Computed values

At the ωB97X-D3(BJ) level, gaseous SiMe2(NHtBu) (name: (tert-butylamido)dimethylsilicon) shows a Hirshfeld atomic charge of Si of 0.26 e, a net charge on each methyl ligand from Hirshfeld population analysis of -0.09 e, a Hirshfeld charge on the tert-butylamido ligand of -0.08 e, a Hirshfeld spin on Si of 0.68, a Hirshfeld spin population per CH3 ligand of 0.07 and a Hirshfeld spin population on the tert-butylamido ligand of 0.15.
At the ωB97X-D3(BJ) level, gaseous SiMeEt (name: ethyl(methyl)silicon) shows a Hirshfeld atomic charge of Si of 0.22 e, a methyl ligand charge (Hirshfeld) of -0.11 e and a total Hirshfeld charge of the C₂H₅ ligand of -0.11 e.
At the ωB97X-D3(BJ) level, gaseous SiH(NiPr2) (name: (diisopropylamido)hydridosilicon) shows a Hirshfeld atomic charge of Si of 0.13 e, a Hirshfeld net atomic charge of the lone H substituent at the central Si of -0.11 e and a Hirshfeld charge on the diisopropylamido ligand of -0.01 e.
At the ωB97X-D3(BJ) level, gaseous SiCpCl3⁺ (doublet, cation of: trichloro(cyclopentadienyl)silane) shows a Hirshfeld atomic charge of Si of 0.38 e, a Hirshfeld partial charge on the cyclopentadienyl (Cp) ligand of 0.72 e, a Hirshfeld partial charge on each chlorine atom of -0.03 e, a Hirshfeld spin on Si of 0.01, a cyclopentadienyl ligand spin population from Hirshfeld analysis of 0.97 and a Hirshfeld atomic spin population of each Cl of 0.00.
At the ωB97X-D3(BJ) level, gaseous SiH(OEt)2⁻ (singlet, anion of: diethoxohydridosilicon) shows a Hirshfeld atomic charge of Si of -0.10 e, a Hirshfeld net atomic charge of the lone H substituent at the central Si of -0.17 e, a least positive Hirshfeld charge on one ethoxo ligand of -0.37 e and a most positive Hirshfeld charge on one ethoxo ligand of -0.36 e.
According to ωB97X-D3(BJ), gaseous SiBr3I⁺ (doublet, cation of: tribromoiodosilane) has a Hirshfeld atomic charge of Si of 0.29 e, a lowest Hirshfeld (stockholder) charge at any one bromine centre of 0.08 e, a most positive bromine Hirshfeld atomic charge of 0.15 e, a Hirshfeld atomic charge of I of 0.40 e, a Hirshfeld spin on Si of 0.01 and a minimum stockholder (Hirshfeld) spin population at an individual Br atom of 0.00.
According to ωB97X-D3(BJ), gaseous SiHFBr2⁻ (doublet, anion of: dibromofluorosilane) has a Hirshfeld atomic charge of Si of 0.14 e, a Hirshfeld atomic charge of H of -0.11 e, a Hirshfeld atomic charge of F of -0.25 e, a Hirshfeld partial charge on each bromine atom of -0.39 e, a Hirshfeld spin on Si of 0.55 and a Hirshfeld spin on H of 0.04.
At the ωB97X-D3(BJ) level, gaseous Si(nPr)F2⁺ (singlet, cation of: difluoro(propyl)silicon) shows a Hirshfeld atomic charge of Si of 0.76 e, a Hirshfeld charge on the propyl ligand of 0.47 e and a Hirshfeld partial charge on each fluorine atom of -0.12 e.
According to ωB97X-D3(BJ), gaseous SiMe2Et⁺ (singlet, cation of: ethyldimethylsilicon) has a Hirshfeld atomic charge of Si of 0.70 e, a net charge on each methyl ligand from Hirshfeld population analysis of 0.09 e and a total Hirshfeld charge of the C₂H₅ ligand of 0.12 e.
According to ωB97X-D3(BJ), gaseous SiF(OMe)⁺ (doublet, cation of: fluoro(methoxo)silicon) has a Hirshfeld atomic charge of Si of 0.93 e, a Hirshfeld atomic charge of F of -0.09 e, a charge on the MeO ligand from Hirshfeld population analysis of 0.15 e, a Hirshfeld spin on Si of 0.75, a Hirshfeld spin on F of 0.09 and a Hirshfeld spin population on the methoxy ligand of 0.16.
At the ωB97X-D3(BJ) level, gaseous SiI2 (name: diiodosilylene) shows a Hirshfeld atomic charge of Si of 0.18 e and a Hirshfeld partial charge on each iodine atom of -0.09 e.
According to ωB97X-D3(BJ), gaseous SiCl(OH)2⁻ (singlet, anion of: chlorodihydroxosilicon) has a Hirshfeld atomic charge of Si of -0.02 e, a Hirshfeld atomic charge of Cl of -0.42 e, a min. Hirshfeld charge, single OH ligand of -0.29 e and a maximum Hirshfeld group charge q(OH) of an individual hydroxo ligand of -0.27 e.